Crystal, Symmetry, Theory, Volume [Å³/atom]
Cd3ZnTe4, Pmm2, PBEsol, 32.5